Computed values

With rev-vdW-DF2, we obtain for the reaction CH2C(CH2)NH2* → CH2C(CH)NH2* + H* on Mo/N-terminated β-Mo2N(001) (remark: the program warned about an electronic state) a C-H bond length in the transition state (breaking bond) of 1.59 Å, an imaginary frequency of the transition state (magnitude, rigid slab) of 883 cm⁻¹, a net Bader charge on the adsorbate in the activated complex of -0.90 e and a zero-point energy correction to the forward activation energy of -0.13 eV.
With rev-vdW-DF2, we obtain for the decomposition of chemisorbed or physisorbed CH3CH2CC to surface-bound CH3CHCC and H on Co/Si-terminated CoSi2(110) a C-H bond length in the transition state (breaking bond) of 1.64 Å, an imaginary frequency of the transition state (magnitude, rigid slab) of 734 cm⁻¹, a net Bader charge on the adsorbate in the activated complex of -2.21 e and a zero-point energy correction to the forward activation energy of -0.15 eV.